Simulation summary

compound & symmetry & system & theory & remark & result \\
\hline
β-Si$_{3}$N$_{4}$ & No. 176 & $\mathrm{Si_{N}}$-$\mathrm{B_{Si}}$ complex, on the N site with 3 Si neighbours at a mean 1.73 Å, net spin 0 μB at charge +2 and 1 μB at charge +1 & DD-r2SCAN & such values missed their lab check & E$_{em}$ for electron capture at q = +2 (vertical, if radiative) 3.28 eV; E$_{opt}$ (vertical), electron photoionization to the conduction band from charge +1 6.26 eV; vertical emission energy for recombination of a valence band hole with the defect in charge state +1 0.69 eV; Franck-Condon photoionization energy for hole release from charge +2 3.67 eV \\
monoclinic HfO$_{2}$ & No. 14 & $\mathrm{V_{O}}$-$\mathrm{W_{Hf}}$ complex, on the O site with 3 Hf neighbours at a mean 2.08 Å, net spin 2 μB at charge 0 and 3 μB at charge -1, in a metastable form at charge 0 & DD-r2SCAN & the host also self-traps holes; such values missed their lab check & vertical emission energy for recombination of a valence band hole with the defect in charge state -1 3.67 eV; Franck-Condon photoionization energy for hole release from charge 0 5.80 eV \\
monoclinic Ga$_{2}$O$_{3}$ & - & $\mathrm{As_{Ga}}$, on the Ga site with 6 O neighbours at a mean 2.00 Å, net spin 1 μB at charge +1 and 0 μB at charge 0, in a metastable form at charge +1 & DD-r2SCAN & one charge is never the lowest (negative U); such values missed their lab check & E$_{em}$ for electron capture at q = +1 (vertical, if radiative) 0.79 eV; E$_{opt}$ (vertical), electron photoionization to the conduction band from charge 0 3.59 eV \\